DFT results

| Compound | Symmetry | Functional | Remark | Heat of formation [eV/atom] | lab value |
|---|---|---|---|---|---|
| PtPdTe4 | P-3m1 | DFT (r2SCAN) | - | -0.4 | - |
| In2Al5P3Sb4 | R3m | DFT (LDA) | - | -0.2 | - |
| BaGeF4 | Amm2 | DFT (PBEsol) | - | -3.0 | - |
| Ru3NiSi2 | P-4m2 | DFT (LDA) | - | -0.2 | - |
| LiAgGa2S4 | I-42m | BEEF-vdW | - | -0.8 | - |
| YInGe2O7 | C2 | DFT (PBEsol) | - | -2.2 | - |
| InGaSbP | P4/nmm | hybrid DFT (HSE06) | - | 0.1 | - |
| NaIn3P2S2 | P-4m2 | DFT (r2SCAN) | - | -0.7 | - |
| Pt2CuZn5 | I4/mmm | r2SCAN+rVV10 | - | -0.4 | - |
| Hg3Mg3S5Te | P3m1 | r2SCAN+SOC | - | -0.9 | - |
| ScRhZnAu | Pmmm | DFT (r2SCAN) | - | -0.7 | - |
| Sn2HfSiO8 | C2/m | DFT (LDA) | - | -2.7 | - |
| ZnLaYAl | F-43m | MACE-MPA-0 (machine-learned potential) | - | -0.4 | - |
| FeB-type lanthanum monosilicide | - | DFT (PBEsol) | - | -0.8 | formation enthalpy -130 kJ/mol (298 K) |
| CsRbLi2BrCl3 | Cm | PET-MAD-S 1.6 (machine-learned potential) | - | -2.1 | - |
| In3GaAsN2Sb | Cm | DFT (r2SCAN) | - | 0.0 | - |
| CaLuGaSi | Amm2 | DFT (PBEsol) | - | -0.6 | - |
| TaGeAs | I4mm | optB88-vdW | - | -0.1 | - |
| Ba4As9P3 | P1 | DFT (PBEsol) | - | -0.6 | - |
| Ti4RhCu3 | P4mm | DFT (r2SCAN) | - | -0.3 | - |
| TiNi2Cu | P4/mmm | hybrid DFT (HSE06) | doubtful: it includes the strain energy of another functional's geometry | -0.3 | - |
| Sn2Ge5Si | R3m | MS-B86bl | doubtful: it includes the strain energy of another functional's geometry | 0.1 | - |
| Zr2Pd4ZnAl | P-3m1 | AM05 | - | -0.7 | - |
| Y2Co2SiGe | Imma | DFT (PBEsol) | - | -0.8 | - |